crystal, symmetry, functional, layer thickness between outermost nuclei [Å], layer strain when freed [%], layer spacing in the crystal [Å], shortest contact between layers [Å]
IrRhBa₂Si₂, "P-4m2, No. 115", r2SCAN+rVV10, 5.67, 0.0, 9.81, 4.98